First-principles data

tellurium substituted into the Σ9 (221)[1-10] symmetric tilt grain boundary of fcc copper, Te at one atom per 0.39 nm² of GB, loading along the GB normal at 0 K, no Poisson relaxation, 80-site bicrystal cell, narrowest dimension 5.1 Å, GB separation 12 Å, strain from clean bicrystal length L_0, σ > 0 in tension; GGA-PBEsol (remark: a rearranged structure's, as it has already given way in part); normal stress (at 12% strain): 9.1 GPa; normal stress (at 15% strain): 10.9 GPa; normal stress (at 16.5% strain): 11.0 GPa